Calculated properties

Formula	Symmetry	Method	Energy separation between the CBM and the opposite-spin conduction band edge [eV]	Vertical energy gap from the conduction band edge to the next band up [eV]	Minimum splitting between the top two valence bands near the VBM [eV]	Smallest principal effective mass of holes [m0]	Hole effective mass in the heaviest direction [m0]	Magnitude of the exchange splitting of the valence band edge [eV]	expt.
Sr(N3)2	Fddd	a calculation of effective masses (r2SCAN on HSE06's structure, without spin-orbit coupling)	0.00	0.65	0.00	2.46	43.61	0.00	-
Nb1 O4 Ta1	P2₁	a calculation of effective masses (r2SCAN on HSE06's structure, without spin-orbit coupling)	0.00	0.00	0.13	1.62	5.36	0.00	-
Ba7Mo4O19	C2/m	a calculation of effective masses (r2SCAN on HSE06's structure, without spin-orbit coupling)	0.00	0.08	0.00	4.96	35.6	0.00	-
AlSiCN	P3m1	a calculation of effective masses (r2SCAN on HSE06's structure, without spin-orbit coupling)	0.00	4.74	0.00	0.77	4.95	0.00	-
S3 Te1 Zn4	P-43m	a calculation of effective masses (r2SCAN on HSE06's structure, without spin-orbit coupling)	0.00	1.76	0.00	0.73	0.73	0.00	-
Al1 In1 Te3	Cc	a calculation of effective masses (r2SCAN on HSE06's structure, without spin-orbit coupling)	0.00	0.55	0.14	0.46	8.54	0.00	-
baddeleyite-type niobium(V) oxynitride	P2₁/c	a calculation of effective masses (r2SCAN on HSE06's structure, without spin-orbit coupling)	0.00	0.55	0.00	0.84	4.91	0.00	-
wurtzite gallium monophosphide	P6₃mc	a calculation of effective masses (r2SCAN on HSE06's structure, without spin-orbit coupling)	0.00	0.62	0.00	0.54	0.90	0.00	GaP (F-43m): hole mass 0.67 m_e (300 K)
As1 In3 P2	Cc	a calculation of effective masses (r2SCAN on HSE06's structure, without spin-orbit coupling)	0.00	0.89	0.00	0.42	0.51	0.00	-
zinc-blende MgSe	F-43m	a calculation of effective masses (r2SCAN on HSE06's structure, without spin-orbit coupling)	0.00	4.47	0.00	1.32	1.32	0.00	-
MgHgO2	R-3m	a calculation of effective masses (r2SCAN on HSE06's structure, without spin-orbit coupling)	0.00	3.15	0.00	1.41	2.82	0.00	-
MgGa2SnN4	Pmn21	a calculation of effective masses (r2SCAN on HSE06's structure, without spin-orbit coupling)	0.00	2.52	0.00	0.98	2.19	0.00	-